Simulation summary

Within LDA, InGaScAlO6 (R3) (+1% strain applied along the [0001] axis) is found to have an electron effective mass of 0.35 electron masses.
Within GGA-PBEsol, InScAlN3 (P3m1) (fixed InGaAlN3 cell) is found to have an electron effective mass of 0.29 electron masses.
Within mBJ, GaAl3Se6 (Cm) is found to have an electron effective mass of 0.19 electron masses.
Within r²SCAN, GaSb4As5 (Cm) (remark: doubtful) is found to have an electron effective mass of 0.58 electron masses.
SiGe (Cm) (under +1.5% shear between [010] and [001]) was studied in GGA-PBEsol, where its electron effective mass equals 0.27 electron masses.
HfZrO4 (R-3m) was studied in r²SCAN, where its electron effective mass equals 0.96 electron masses.
Within GLLB-SC, TiGeO4 (Pmmm) is found to have an electron effective mass of 0.52 electron masses.
Within vdW-DF-cx, Al8Te2Se3S3 (Cm) is found to have an electron effective mass of 0.46 electron masses.
Within GGA-PBEsol, NaLi7O4 (Cm) is found to have an electron effective mass of 0.65 electron masses.
Al2B4N3As3 (Amm2) (fixed Al2B4N3P3 cell) was studied in rev-vdW-DF2, where its electron effective mass equals 0.59 electron masses.
Within PBE+D3(BJ), Ca2PbSnF8 (P4mm) is found to have an electron effective mass of 0.66 electron masses.
Within GGA-PBEsol, GaAlO3 (Cm) (-3% isotropic strain within the (001) plane) is found to have an electron effective mass of 0.33 electron masses.